Simulation summary

crystal  symmetry  theory  remark  ΔH_mix relative to SrPdIn4 (Cmcm) and SrPdGa4 (Cmcm) [meV per atom]
SrPdInGa3  Cmcm  PBEsol  doubtful: the cell and its end members may not have kept one structure  12.23